Within BLYP, orthorhombic Al4Ga4P5As3 (space group Pmm2) (at 8 GPa) is found to have a computed band-gap energy of 1.51 eV.